Calculated properties

At the a mean-field microkinetic model on rev-vdW-DF2 (worse than guessing on published processes) level, the Ir(Me-amd)(CO)₂/H₂O process for thermal Ir ALD on Ir(111) (doses: 10 Pa for 2 s then 100 Pa for 10 s, with 5 s purges, Me-amd: N,N'-dimethylacetamidinate) (remark: this model missed its lab check; the model has no sink for the precursor's carbon, so any that stays limits growth; by-products leave only because the model's crowding weakens their binding; unlimited, CVD-like growth from an endless supply of gas, with solid C favoured) shows a net Ir loading per cycle at T = 400 °C of 180 atoms/nm².